SrCaTi2O6 (I-42m, #121) by MACE-MPA-0 (machine-learned potential) (remark: doubtful: the cell and its end members may not have kept one structure) -> energy of mixing from CaTiO3 and SrTiO3 in the I4/mcm structure 5.660 meV/atom